Calculated properties

Compound, Space group, Case, Method, Remark, Result
amorphous In-Ga-Zn-O (In:Ga:Zn = 1:1:4), -, "In atom (neighbours O at 2.12, 2.15, 2.17, 2.20 and 2.25 Å; nearest metal Ga at 3.00 Å; 2.13 Å from the defect) at an O vacancy (charge +1; the missing O was bonded to 1 In, 1 Ga and 1 Zn; nearest metals Ga at 1.7 Å, In at 2.1 Å, Zn at 2.4 Å, In at 3.5 Å and In at 3.5 Å)", LAK on r2SCAN geometries, not checked against measurements; a learned potential made the glass; it may ionize in a larger cell; the isotropic part lacks core polarization; this form is never the stable one in HSE06, isotropic ¹¹⁵In hyperfine coupling 512 MHz; principal ¹¹⁵In hyperfine value (smallest in size) 491 MHz; principal ¹¹⁵In hyperfine value (middle in size) 491 MHz; principal ¹¹⁵In hyperfine value (largest in size) 555 MHz
BaPdGe3, I4mm, r2SCAN structure, r²SCAN, -, "product ρλ of resistivity and mean free path (constant mean free path, along a) 14.3 ×10⁻¹⁶ Ω m²; product ρλ of resistivity and mean free path (constant mean free path, along c) 22.2 ×10⁻¹⁶ Ω m²; product ρλ of resistivity and mean free path (constant mean free path, from the conductivity's mean over directions) 16.2 ×10⁻¹⁶ Ω m²"
reaction dmpd* + O* → CH3C(CH2)CC(CH2)CH3* + OH* on Ru(10-11), -, "dmpd: 2,4-dimethylpentadienyl", rev-vdW-DF2, -, C-H distance in the transition state (breaking bond) 1.45 Å; H-O distance in the transition state (forming bond) 1.34 Å; magnitude of the transition state's imaginary frequency (rigid slab) 1605 cm-1; net Bader charge on the adsorbate in the transition state -1.31 e; zero-point correction to the forward barrier -0.15 eV
reaction Pt(CH3)2(CO)2(g) → Pt(s) + 2 CO(g) + 2 CH3(g), -, -, CCSD(T) with measured sublimation enthalpies, -, reaction enthalpy at 298 K 3.12 eV
single gas-phase pair of neutral Ar and Zr atoms, -, "spin treatment: unrestricted, state: lowest found", scalar-relativistic r2SCAN, -, net number of unpaired spins (2.4 Å apart) 4; net number of unpaired spins (2.6 Å apart) 4; net number of unpaired spins (2.8 Å apart) 4; net number of unpaired spins (3 Å apart) 4
adsorbate-free Mo(110), -, "Ru atom (bonded to 7 C, and to 4 Mo of the surface) of intact adsorbed (2,4-dimethylpentadienyl)(ethylcyclopentadienyl)ruthenium, adsorbed at an areal density of 0.89/nm²", PBEsol ΔSCF on r2SCAN+rVV10 geometries, "not checked against measurements; partly dissociated, with a bond stretched by over 18%; less sure for a transition metal in a compound", "core-level Ru 3d5/2 binding-energy shift (relative to Ru bonded to 10 C in gaseous Ru(EtCp)(dmpd), after adding the adsorbate-free surface's work function) -1.05 eV"
gas-phase ligand exchange between NbI5 and Si2H6 to form NbHI4 and SiH3SiH2I, -, -, PW6B95-D3(BJ)//ωB97X-D3(BJ), not checked against measurements, "activation enthalpy at 298 K (from separated reactants, singlet path) 40.7 kJ/mol"
B1-phase AlN with Mg occupying 12.5% and Ti occupying 12.5% of cation sites, -, "unstressed, disorder represented by a single Al36Mg6Ti6N48 quasirandom cell", LDA, not checked against measurements, lattice constant a 4.069 Å
gas-phase dissociative electron attachment e⁻ + RuCp(allyl) → Ru(allyl)⁻ + Cp, -, -, B2GP-PLYP-D3(BJ)//ωB97X-D3(BJ), not checked against measurements; a ground state's spin is unsure; lacks the spin-orbit correction, thermochemical threshold energy at 0 K 4.32 eV
gas-phase reaction SiF3(NC4H8) → SiF3 + NC4H8, -, NC4H8: pyrrolidino, CCSD(T)//PBE0-D3(BJ), not checked against measurements, bond dissociation enthalpy at 298 K 440.7 kJ/mol
interstitial Mg in amorphous Si2N2O, -, Fermi level at the middle of the band gap, r2SCAN+rVV10 on r2SCAN geometries, not checked against measurements; a learned potential made the glass; no lower charge was tried; the guest binds to a flaw of the glass in some cells, most stable charge state 0.00 e
"fragmentation of surface-bound SiI3N(C(CH3)(NCH(CH3)2))(CH(CH3)2) into the adsorbates N,N'-diisopropylacetamidinate and SiI3 on the cobalt/silicon-terminated (100) face of CoSi", -, "iPr-amd: N,N'-diisopropylacetamidinate", optB88-vdW//rev-vdW-DF2, "the same calculation in rev-vdW-DF2 missed its lab check; only an estimate, as no saddle converged", energy of the transition state relative to the gas-phase reactant -0.72 eV